DFT results

r²SCAN gives tetragonal calcium magnesium selenide CaMgSe2 [P4/mmm] a hole mass (harmonic mean over directions) of 0.382 m_e, a shear modulus (Hill average) of 39.26 GPa, a Young's modulus (Hill average) of 96.01 GPa, an energy of mixing from MgSe and CaSe in the Fm-3m structure of 70.00 meV/atom, a Poisson's ratio (Hill average) of 0.223 and a longitudinal speed of sound in a polycrystal of 5.301 km/s. PBE predicts that MgZnAl4O8 [P1] has a lattice constant a of 3.094 Å, a lattice constant b of 5.344 Å and a lattice constant c of 8.695 Å. PET-MAD-S 1.6 (machine-learned potential) predicts that the (100) surface of WMo [Cmmm] (7.9 Å film) has a surface energy of 3.90 J/m². PBE gives In replacing Pd in monoclinic platinum palladium silicide PtPdSi [C2/m] (sublattice concentration 1/8) a density of states within about 0.4 eV of the Fermi level of 0.476 states/eV per atom.